DFT results

## RhNi (space group P4/mmm, tetragonal)
DFT-r2SCAN results
basal-plane ρλ: 4.149 10⁻¹⁶ Ω m²
ρλ along the c-axis: 4.391 10⁻¹⁶ Ω m²

## Zr2BTe (space group R-3m, rhombohedral)
DFT-r2SCAN results
basal-plane ρλ: 11.71 10⁻¹⁶ Ω m²
ρλ along the c-axis: 148.0 10⁻¹⁶ Ω m²